With r²SCAN+rVV10, we obtain for a single Cu adatom on a 3% biaxially compressed Cu(110) surface (remark: this method missed its lab check on metal adatoms) an adsorption energy relative to the free atom (negative = bound) of -3.703 eV.

Calculations on a Hf monomer on Ru(0001) with GGA-PBEsol (remark: the same calculation in r2SCAN+rVV10 missed its lab check on metal adatoms) yield an adsorption energy relative to the free atom (negative = bound) of -7.851 eV.